Calculated properties

Ge4 Se3 Te1 (space group R3m, No. 160), uniaxial strain ε = +3.6% along [0001] / PET-MAD-S 1.6 (machine-learned potential) (remark: doubtful: it relaxed to a cell whose proportions differ from the given one's by over 8%) / volume 26 Å³/atom
iron gold aluminum boride (Fe3AuAlB7) (space group Pm, No. 6) / GGA-PBE / net moment 0.0 μB/atom
CsCl-type TaRu / AM05 (remark: doubtful: the cell is unstable against strain in DFT) / elastic constant C11 136.9 GPa / elastic constant C12 347.5 GPa / elastic constant C44 94.51 GPa
chromium zirconium hafnium nitride (CrZrHfN3) (space group P3m1, No. 156), keeping the CrTiHfN3 lattice / GGA-PBEsol / calculated band gap 0.0 eV
titanium tantalum niobium carbide (Ti2Ta3Nb3C4) (space group P3m1, No. 156) / GGA-PBEsol (remark: doubtful) / density of states within about 0.4 eV of the Fermi level 0.580 states/eV per atom
tantalum vanadium oxide (TaVO5) (space group P2_1/m, No. 11) / HSEsol / calculated smallest direct gap 3.193 eV
δ-MoN (space group P63mc), +1.6% biaxial strain in the (0001) plane / r²SCAN / calculated band gap 0.0 eV; vs experiment: unstrained MoN (hexagonal, ordered, P63mc): band gap 0 eV (a metal, no gap)
InY2AlN4 (space group P3m1), P3m1 order with 20% unlike pairs / GGA-PBEsol / energy of formation -1.1 eV/atom
strontium gallium nitride (Sr6GaN5) (space group P6_3/mcm, No. 193), +3% equibiaxial strain in (0001) / GGA-PBEsol / strain normal to the (0001) plane -1.191 %
Hf1 S2 Se2 Sn1 (space group Pm, No. 6), +2% [001] uniaxial strain, lateral dimensions fixed / PBE+D3(BJ) / mean distance to the nearest neighbour 2.583 Å / shortest distance from Hf to its first shell of neighbours 2.491 Å / longest distance from Hf to its first shell of neighbours 2.767 Å
Fe-Pt-Pd-Ni compound Fe2PtPdNi8 (space group Pm, No. 6) / GGA-PBE / shortest distance from Pt to its first shell of neighbours 2.520 Å / longest distance from Pt to its first shell of neighbours 2.733 Å
cadmium lead telluride (Cd5Pb3Te8) (space group Cm, No. 8), keeping the Cd5Hg3Te8 lattice / GGA-PBE / mean distance to the nearest neighbour 2.882 Å / mean distance from the Pb site to its 4 nearest neighbours 3.130 Å
hafnium molybdenum oxide (HfMoO4) (space group P2_1, No. 4) / TPSS (remark: doubtful: it includes the strain energy of another functional's geometry) / energy of formation -2.6 eV/atom
HfGeO4 (space group Cmmm) / WC / mean electron mass 0.32 m_e
magnesium cadmium zinc oxide (MgCdZn2O4) (space group Pm, No. 6) / vdW-DF-C09 / energy of formation -1.8 eV/atom
Cd1 Ge2 Sb4 Sn1 (space group Cm, No. 8) / WC (remark: doubtful: it includes the strain energy of another functional's geometry) / energy of formation 0.3 eV/atom
Fe2CoNi (space group P4/mmm), -0.5% uniaxial strain along [001] / PET-OMat-S (machine-learned potential) / energy relative to the unstrained cell 0.124 meV/atom / uniaxial stress, positive in tension -0.689 GPa
ZrNiGe2Si2 (space group C2), on the lattice of TiNiGe2Si2 / GGA-PBEsol / mean distance to the nearest neighbour 2.535 Å / mean distance from the Zr site to its 14 nearest neighbours 2.824 Å
gallium lead telluride (GaPbTe) (space group R-3m, No. 166) / rev-vdW-DF2 / density of states within about 0.2 eV of the Fermi level 0.528 states/eV per atom
TaRe (space group Cmmm), +1% uniaxial strain along [010], other dimensions held / DFT-LDA / calculated band gap 0.0 eV
rutile RuO2 / GGA-PBEsol / lattice constant a 4.463 Å / lattice constant c 3.092 Å / density 7.175 g/cm³ / mean distance to the nearest neighbour 1.932 Å / shortest distance from Ru to its first shell of neighbours 1.932 Å / longest distance from Ru to its first shell of neighbours 1.972 Å; vs experiment: a = 4.52, c = 3.12 Å (C4 (rutile) type), density 6970 kg/m³ (tetragonal, 298 K)
beta-PdZn (space group P4/mmm, No. 123), uniaxial strain ε = +0.8% along [001] / GGA-PBE / density of states within about 0.2 eV of the Fermi level 0.215 states/eV per atom / mean Fermi velocity 11.65 10⁵ m/s
ScBi2FeO6 (space group R3), -1.2% biaxial strain in the (0001) plane / PET-OMat-S (machine-learned potential) / volume 13 Å³/atom
tungsten molybdenum oxide (WMoO6) (space group Pmm2, No. 25) / GGA-PBEsol / longest distance from Mo to its first shell of neighbours 1.900 Å